Computed values

Cd2HgSTe2 [Imm2] was studied in DFT-PBEsol (remark: doubtful: the gap is so narrow that the bands may be crossed or inverted), where its theoretical band gap equals 0.05 eV.

Within DFT-PBEsol, rhombohedral GeSiC2 [R3m] is found to have a theoretical lowest direct bandgap of 1.949 eV.

YPd2Al [P63/mmc] (+3.38% shear strain between [11-20] and [1-100]) was studied in DFT-HSE06, where its theoretical band gap equals 0.00 eV.

In4NP3 [R3m] was studied in r2SCAN-L, where its V/N equals 23.3 Å³/atom.

Within DFT-r2SCAN, cubic TiVMoRu [F-43m] is found to have a ΔEf of -0.38 eV per atom.

Within GFN1-xTB (tight binding), ST12 Ge (+1.12% shear deformation between [110] and [001]) is found to have a theoretical lowest direct bandgap of 0.530 eV.

Within r2SCAN+rVV10, rhombohedral Ba3Al4O9 [R-3m] is found to have a theoretical lowest direct bandgap of 4.691 eV.

C40 VSi2 [P6_222] (+0.75% shear deformation between [11-20] and [1-100]) was studied in DFT-PBEsol, where its lowest zone-center optical phonon frequency (negative if imaginary) equals 156.4 cm-1.